Simulation summary

With PBEsol+U+SOC, we obtain for orthorhombic InMoO4 in No. 65 a CBM effective mass of 1.23 mₑ. With DFT (PBEsol), we obtain for monoclinic Mn2Ni6Pt in No. 12 an average nearest-neighbor distance around Mn (CN = 12) of 2.530 Å. With PET-OMat-S (machine-learned potential), we obtain for a Mo dopant on a Bi site in rhombohedral Bi3La8SeTe4 in No. 166 (1 in 6) an energy of substitution of 3.91 eV. With hybrid DFT (HSE06), we obtain for a Br dopant on a S site (site 1 of 3) in orthorhombic Cu2S4SnZn in No. 31 (1 in 16) a calculated largest gap near EF of 0.636 eV, a calculated occupied-unoccupied gap of 0.507 eV, a net magnetic moment of the simulation cell (spin only) of 1 μB and a largest on-site spin moment of 0.178 μB. With DFT (PBEsol), we obtain for a Sc dopant on a Ba site in cubic BaSi2 (1 in 8) a lattice parameter a of 6.587 Å, an average nearest-neighbor distance at the 8-coordinate dopant site of 3.114 Å and a relative change in mean atomic volume of -3.387 %. With DFT (r2SCAN), we obtain for Pb substituting for Ag in AgHg2GaS4 in I-42m (1 in 4) a lattice parameter a of 5.956 Å, a cell parameter along the c axis of 11.12 Å, an average nearest-neighbor distance at the 4-coordinate dopant site of 2.830 Å and a relative change in mean atomic volume of 3.692 %. Calculations on a Sb dopant on a Mo site (3-fold site) in monoclinic MoReS3Te in No. 6 (1 in 4) with r²SCAN+rVV10 yield a near-Fermi-level density of states (DOS, window half-width ≈ 0.4 eV) of 0.323 states/eV per atom. With DFT (r2SCAN), we obtain for a Nb dopant on a Ti site (3-fold site) in hexagonal C3GaTi4 in No. 194 (3.12% Nb) a near-Fermi-level density of states (DOS, window half-width ≈ 0.4 eV) of 0.248 states/eV per atom. Calculations on a neutral Sn vacancy in CdZn3Sn2O8 in R-3m (28-atom cell) with HSE03 (remark: doubtful) yield a calculated largest gap near EF of 0.637 eV. With r²SCAN+D3(BJ)-ATM, we obtain for Rb2K4Tl2SeCl7 in C2/m (close pair) (remark: doubtful: it includes the strain energy of another functional's geometry) an E_int of the pair (< 0 for attraction) of -0.619 eV. With hybrid DFT (HSE06), we obtain for a neutral C interstitial in LaIrCoP2 in I-4m2 (25-atom cell) a near-Fermi-level density of states (DOS, window half-width ≈ 0.4 eV) of 0.274 states/eV per atom. With DFT (r2SCAN), we obtain for RuRh2Pd in P4/mmm a near-Fermi-level density of states (DOS, window half-width ≈ 0.2 eV) of 1.115 states/eV per atom and a Fermi velocity averaged over the Fermi surface of 4.551 10⁵ m/s. Calculations on the (110) face of tetragonal AgAuZr2 in No. 123 (4.3 Å film) with DFT (PBEsol) yield an E_surf of 1.62 J m-2. With HSE06+D3, we obtain for a 2D sheet of monoclinic CdI6Sn2 in No. 12 (1 layer) an electron affinity χ of 3.54 eV. Calculations on the (100) surface of PtIn5 in P21/m (4.2 Å film) with hybrid DFT (HSE06) yield a near-Fermi-level density of states (DOS, window half-width ≈ 0.4 eV) of 0.522 states/eV per atom. Calculations on a neutral vanadium monovacancy in hexagonal CNbSnV in No. 187 (32-atom cell) with TM yield a near-Fermi-level density of states (DOS, window half-width ≈ 0.4 eV) of 0.621 states/eV per atom. Calculations on a neutral Ca monovacancy in hexagonal C6Ca in No. 194 (42-atom cell) with DFT (r2SCAN) yield a near-Fermi-level density of states (DOS, window half-width ≈ 0.4 eV) of 0.197 states/eV per atom. With DFT (r2SCAN), we obtain for the (110) surface of Ba5Zn4Ga in P4/mmm (11.3 Å film) a WF of 2.45 eV. Calculations on tetragonal ordered Ta2.5Nb0.5In in No. 139 with PBEsol+DMFT yield a maximum dynamically screened moment of a d shell in the paramagnetic state of 0.052 μB, a largest equal-time local magnetic moment of any d shell of 1.669 μB and an effective mass enhancement of 1.009. With DFT (PBEsol), we obtain for a neutral Zn monovacancy (site 4 of 5) in trigonal ordered Mg0.375Zn0.625S0.625Te0.375 in No. 156 (48-atom cell) a calculated largest gap near EF of 0.604 eV and a calculated occupied-unoccupied gap of 0.000 eV. With DFT (PBEsol), we obtain for a thin (001)-oriented layer of ordered Ba0.5Sr0.5 (about 10 Å thick) a near-Fermi-level density of states (DOS, window half-width ≈ 0.2 eV) of 1.422 states/eV per atom. Calculations on a neutral Mn monovacancy in orthorhombic MnO2 in No. 58 (24-atom cell) with HISS yield a net magnetic moment of the simulation cell (spin only) of 3 μB and a largest on-site spin moment of 2.681 μB. Calculations on a neutral O vacancy (site 3 of 6) in Na4NiTeO6 in P-1 (48-atom cell) with hybrid DFT (HSE06) yield a maximum host-atom displacement of 0.377 Å. Calculations on Ca2Al3Se6 in C2/m with DFT (PBEsol) yield an average volume per atom of 22.6 Å3/atom.